Computed values

silica (SiO$_2$) (I4$_1$/amd, tetragonal), under 1.5 GPa / rSCAN (remark: doubtful: it includes the strain energy of another functional's geometry) / enthalpy relative to the Fd-3m structure 92.52 meV/atom